First-principles data

crystal, system, method, remark, Ga 2p3/2 core-level shift with respect to the substrate line [eV]
amorphous InGaZnO4 surface with OH at an areal density of 6.9 nm⁻², "surface Ga atom (bonded to 4 O, and to N of the adsorbate; 0.9 Å below the adsorbate-free surface's top heavy atom) beside intact adsorbed SiH(NMe2)3, 0.86 nm⁻² coverage", PBEsol ΔSCF on r2SCAN+rVV10 geometries, "its lab check passed, but had no case like this; one small patch, and a learned potential made the glass; the surface is metastable, as it has a lower form; at best metastable, as a reacted form is lower", 0.20